Simulation summary

ωB97X-D3(BJ) gives AlF3 + CH3C(O)OH → Al(CH3C(O)O)F2 + HF (protonolysis, gas phase) a Al-F distance (reacting bond in the first reactant) of 1.64 Å, a Al-F Mayer bond order (reacting bond in the first reactant) of 1.15, a Hirshfeld charge on the Al in the first reactant of 0.86 e, a H-O distance (reacting bond in the second reactant) of 0.97 Å and a H-O Mayer bond order (reacting bond in the second reactant) of 0.95.
ωB97X-D3(BJ) gives the reactant adduct in the vapor-phase ligand-exchange step RuO(CH3)2F2 + Al(CH3)3 → RuO(CH3)3F + Al(CH3)2F (singlet) a Al-F distance (bond that the reaction forms) of 1.93 Å and a Al-F Mayer bond order (bond that the reaction forms) of 0.36.